Computed values

crystal, symmetry, case, theory, result
InGa2TiSb4, #25, lattice parameters set to InGa2AlSb4 values, PBEsol, spin polarization P close to the Fermi level 85.72 %; maximum spin magnetic moment on a single atom 0.716 μB
B2 MgSc, Pm-3m, started as CsCl type, LDA, density of states N(E) averaged over approximately E_F ± 0.4 eV 1.136 states/eV per atom
TaMoN, #156, -, PBE, (ρλ)_ab 7.346 10⁻¹⁶ Ω m²; ρλ along the c-axis 6.040 10⁻¹⁶ Ω m²
Hf3ZrO8, P1, +1.5% biaxial strain in the (001) plane, HSE06@PBE, theoretical E_g (direct) 6.233 eV
GeSi2O6, #21, -, PBE, theoretical E_g (direct) 4.840 eV
Ga6P5As, #8, -, WC, hole effective mass m_h* harmonically averaged over directions 0.172 m_0
In3Al2As4P, #160, -, MACE-MPA-0 (machine-learned potential), atomic volume 26.3 Å³/atom
AgCu7O4, #12, "+4.5% biaxial strain in (001), no Poisson relaxation", PBEsol, average nearest-neighbor distance 1.898 Å; d_min(O–first shell) 1.836 Å; distance from O to its farthest first-shell neighbor 1.913 Å